Q: What does PBE+D3 give for the (10-10) surface of Al5GaN6 (P31m) (14.1 Å film)?
A: The calculated min. direct gap is 2.977 eV.

Task: estimate the DFT (PBE) result for S substituting for Se in rock-salt LaSe (Fm-3m) (1 in 16).
Answer: electronic DOS in a window of about ±0.4 eV centered on the Fermi energy 0.621 states/eV per atom

Q: What does DFT (r2SCAN) give for Rb substituting for Ca in rorisite (CaFCl) (P4/nmm) (1 in 8)?
A: The lattice parameter a is 3.953 Å, the length of lattice vector c is 6.967 Å, the average distance from the dopant site to its 4 nearest neighbors is 2.719 Å and the relative variation of the volume per atom is 5.798 %.

Task: estimate the PBEsol+D3(BJ) result for the (100) face of SrCu2Sb2 (No. 129) (9.0 Å film) (remark: doubtful: it includes the strain energy of another functional's geometry).
Answer: surface energy 1.17 J/m^2

Q: What does DFT (LDA) give for the (100) face of InGaAl2N4 (No. 82) (9.0 Å film)?
A: The surface energy is 2.80 J/m^2.

Task: estimate the DFT (PBE) result for a neutral Mo vacancy in a sheet of MoTe2 (36-atom cell, Te-rich).
Answer: E_f 3.13 eV

Q: What does PBE+D3(BJ) give for ordered InSe0.5S0.5 (No. 187)?
A: The arithmetic mean of the Voigt and Reuss shear moduli is 16.62 GPa, the Hill-averaged Young's modulus is 41.98 GPa, the stiffness matrix element C11 is 70.40 GPa and the stiffness matrix element C12 is 24.65 GPa.

Q: What does DFT (r2SCAN) give for ordered Mg0.5Zn0.5 (No. 51)?
A: The calculated E_gap is 0.00 eV.
Measurements on Mg0.5Zn0.5 (Pmma) find a band gap of 0 eV (oP4 (AuCd type), a metal, no gap).

Task: estimate the SevenNet-l3i5 (machine-learned potential) result for the (010) surface of β-Ag2Te (P21/c) (6.6 Å film).
Answer: surface energy 0.12 J/m^2

Task: estimate the hybrid DFT (HSE06) result for a sheet of ordered MoTe1.25Se0.75.
Answer: calculated E_gap 1.64 eV

Task: estimate the DFT (PBE) result for the (11-20) face of ordered Mg0.5Zn0.5O (No. 156) (8.2 Å film).
Answer: ionization energy 5.75 eV

Q: What does DFT (PBEsol) give for the (11-20) face of potassium hexafluoroarsenate(V) (KAsF6) (No. 148) (3.7 Å film)?
A: The calculated min. direct gap is 5.621 eV.